{"formula": "IrCu11", "sg": "P-62m", "case": "on the lattice of IrCo11", "xc": "BEEF-vdW", "near-Fermi-level density of states (DOS, window half-width ≈ 0.4 eV) [states/eV per atom]": 0.400}
{"formula": "RhSn2", "sg": "Cmce, orthorhombic", "case": "-2% uniaxial strain parallel to [100]", "xc": "OFR2", "remark": "doubtful: the average over energy may be far from the value at the Fermi level itself, and can even change the other way", "near-Fermi-level density of states (DOS, window half-width ≈ 0.4 eV) [states/eV per atom]": 0.391}